* ScNb₃O₆ (space group P6̄2m, hexagonal): HSE calculated band gap Eg 1.51 eV
* cesium perrhenate (CsReO₄) (space group P2₁/c, monoclinic): PBE0 low-frequency dielectric constant 5.2
* MgAl₄ (space group P3̄m1, trigonal): r2SCAN+rVV10 shear modulus μ 32 GPa, Young's modulus 85 GPa
* Li3CaY12O12N4 (space group Im-3m): r2SCAN, for the best-conducting or the mean polarisation Epl of the lowest plasmon mode (best-conducting or average polarization) 2.51 eV
* Ti₅Ge₂N₈ (space group R3̄m, rhombohedral), (0001)-oriented surface: r²SCAN electron work function 5.27 eV
* LiGa₂SbTe₂ (space group I4̄m2, tetragonal), (100)-oriented surface: r2SCAN+rVV10 surface energy 0.54 J/m2
* Ca₃Fe₅GaAs₆ (space group P1, triclinic): r²SCAN largest atomic magnetic moment 2.97 μB, net magnetization 0.00 T, energy advantage of parallel spin alignment over the best alternative arrangement -113 meV per magnetic atom
* Hf₂Mo₃Si (space group P6₃/mmc, hexagonal), (101̄2)-oriented surface: r²SCAN electron work function 3.91 eV